r²SCAN run on Rb2TiBr4I2 (C2/m, No. 12) finished: formation energy per atom = -1.70 eV/atom
LDA run on MoReS3Se (P2/m, No. 10) (remark: doubtful: it includes the strain energy of another functional's geometry) finished: formation energy per atom = -0.70 eV/atom
SCAN+rVV10 run on SnGeBi2Se5 (Cm, No. 8) (remark: doubtful: it includes the strain energy of another functional's geometry) finished: formation energy per atom = -0.25 eV/atom
r2SCAN+rVV10 run on Ta3NbNi2Si4 (Cm, No. 8) finished: formation energy per atom = -0.73 eV/atom
GGA-PBEsol run on NaTaN2 (I-42d, No. 122) finished: formation energy per atom = -0.95 eV/atom
MACE-MPA-0 (machine-learned potential) run on Sc6Zn4CdSi (Cmmm, No. 65) finished: formation energy per atom = -0.41 eV/atom
revTPSS run on Ba2AuO2I (R-3m, No. 166) (remark: doubtful: it includes the strain energy of another functional's geometry) finished: formation energy per atom = -1.92 eV/atom
PET-OMat-S (machine-learned potential) run on MnFe5Ni6 (P4/mmm) finished: formation energy per atom = -0.05 eV/atom